Calculated properties

r²SCAN gives tetragonal Ti3NbIr2 (P4/mmm) a crystallographic density Dx of 11.03 g cm⁻³, an energy above the lowest-energy combination of other phases of 77 meV per atom, a cohesive energy of 6.45 eV atom⁻¹ and a density of states at the Fermi level of 0.80 per eV per atom.
r²SCAN predicts that orthorhombic V4BC2 (Cmcm) has a formation energy from the elements of -0.7 eV atom⁻¹.
r2SCAN, against HSE06's band edges predicts that the H_{i} defect in rhombohedral Sr3(BO3)2 (R-3c) has a donor transition level below the conduction band minimum of 2.72 eV, an ionization energy of the deepest defect level, measured from the nearer band edge of 2.72 eV, a defect acceptor level above the valence band edge of 3.56 eV and a formation energy of interstitial H⁺ with the Fermi level at the valence band maximum (H2 gas reference) of -1.30 eV.
r²SCAN gives the (411) surface of MnFe8 (I4/mmm) a surface energy γ of 2.5 J/m².
r²SCAN predicts that the (0001) facet of hexagonal Ti3C2Sb (P63/mmc) has a surface energy γ of 0.9 J/m².
r2SCAN, without spin-orbit coupling, at 300 K gives InAl2As3 (Cc) a conduction-band density of states effective mass of 0.11 m₀ and a hole density-of-states effective mass of 1.39 m₀.
r²SCAN gives rhombohedral VMnCo4Si2 (R-3m) (remark: 74% if the elements aren't told apart) a Wulff area fraction of the main facet family of 37 %.
r2SCANh gives monoclinic LuAg40Sb7S32 (Cm) a formation energy from the elements of -0.3 eV atom⁻¹.
r²SCAN gives monoclinic ZnTiNb2O8 (P2) a formation energy from the elements of -2.8 eV atom⁻¹.
r²SCAN predicts that cubic Ta3NbC4 (Pm-3m) has a shear modulus μ of 227 GPa and a Young's modulus E of 555 GPa.
r2SCAN+rVV10 predicts that tetragonal Ta8W (I4/mmm) has a surface energy of the most stable facet and termination of 2.89 J/m² and an electron work function for the energetically most favorable surface orientation and termination of 4.99 eV.
HSE06+D3 gives tetragonal Ga(NO2)(NO3)4 (I-4) a theoretical bandgap of 3.8 eV.
r2SCAN, against HSE06's band edges predicts that the Ti_{Ge} defect in trigonal GaGeO3 (P-31m) has a donor transition level below the conduction band minimum of 2.42 eV and an ionization energy of the deepest defect level, measured from the nearer band edge of 1.51 eV.
HSE gives monoclinic Mg(ClO3)2·2H2O (P21/c) a theoretical bandgap of 7.3 eV.
r²SCAN predicts that half-Heusler MgPdSb has a crystallographic density Dx of 6.73 g cm⁻³, an energy above the lowest-energy combination of other phases of -52 meV per atom, a cohesive energy of 3.45 eV atom⁻¹ and a density of states at the Fermi level of 0.40 per eV per atom.
r2SCAN+rVV10 gives BaGaBi2 (C2/c) an atomic volume of 33 Å3/atom.
r2SCAN+rVV10 gives the (001) facet of orthorhombic Sr2Ga2O5 (Pbca) a surface energy γ of 1.4 J/m².
r2SCAN+rVV10 predicts that orthorhombic Rb2Se3 (Cmc21) has a theoretical bandgap of 1.0 eV.
G0W0 with the Wannier-Mott model (from r2SCAN) predicts that ZnBe2Se3 (Cc) (remark: estimated for the indirect exciton, with the direct one at 4.30 eV, and with the binding by the Wannier-Mott model) has a theoretical G0W0+BSE optical gap of 4.04 eV.
r²SCAN gives Hf5PdSb3 (P63/mcm) a formation energy from the elements of -0.6 eV atom⁻¹.
r²SCAN gives Ca7PbHf12O32 (Cm) a bulk modulus K of 124 GPa.
GGA-PBEsol gives the S_{i} defect in tetragonal PbZr2O2 (I4/mmm) a binding energy (BE) of one additional S atom of -0.01 eV, a change in cell volume induced by one extra sulfur atom of 24.6 Å3 and a change in total magnetic moment of the cell on adding one S atom of 0.00 Bohr magnetons.
r2SCAN+rVV10 predicts that Hg8Zn3CoSe12 (P1) has a crystallographic density Dx of 7.36 g cm⁻³, an energy above the lowest-energy combination of other phases of 26 meV per atom and a cohesive energy of 2.39 eV atom⁻¹.
r²SCAN predicts that cubic Sc32AuSb31 (Im-3m) has a formation energy from the elements of -0.7 eV atom⁻¹.
r2SCAN+U predicts that the (11-1) surface of MgNi15Si8O32 (C2/m) has a surface energy γ of 1.9 J/m².
r²SCAN predicts that tetragonal CuCd2AlTe4 (I-42m) has a formation energy from the elements of -0.5 eV atom⁻¹.
r²SCAN gives tetragonal Hf5MnZn4 (P4/mmm) a degree of elongation of the equilibrium particle shape of 1, an equilibrium crystal shape (ECS) flatness of 1.17, an average surface energy γ_avg of the Wulff particle of 2.059 J/m², an E_f of a 5 nm nanoparticle of 0.069 eV atom⁻¹ and an equilibrium morphology sphericity of 0.94.
r²SCAN gives tetragonal Sc2MgCu3 (P4/mmm) an average surface energy γ_avg of the Wulff particle of 1.32 J/m², an equilibrium crystal shape (ECS) flatness of 1.052, a degree of elongation of the equilibrium particle shape of 1, an equilibrium morphology sphericity of 0.94 and an E_f of a 5 nm nanoparticle of -0.025 eV atom⁻¹.
r2SCAN+U gives beta-Na2NpO4 a first-step weight loss due to O2 release of 2.3 %.
r²SCAN predicts that trigonal BaBi2O6 (P-31m) has an atomic volume of 17 Å3/atom.
the study of doping limits (r2SCAN, against HSE06's band edges) predicts that kesterite Cu2BeSnS4 has an n-type pinning energy below the CBM of 0.72 eV, a VBM-referenced Fermi energy at the hole-doping limit of 0.13 eV and a minimum of the electron and hole doping limits of 0.13 eV.
r2SCAN+rVV10 gives tetragonal Sc5Bi4Se (I4/m) a shear modulus μ of 41 GPa and a Young's modulus E of 102 GPa.